First-principles data

- Sr3Si2B6O16 in P-1: r²SCAN second-order elastic constant C<sub>45</sub> -14.9 GPa, second-order elastic constant C<sub>46</sub> 7.1 GPa, second-order elastic constant C<sub>56</sub> 4.4 GPa
- RbK3Br4 in Cmmm: r2SCAN+rVV10 avg. Bader charge (Rb) 0.83 e, avg. Bader charge (K) 0.84 e, avg. Bader charge (Br) -0.84 e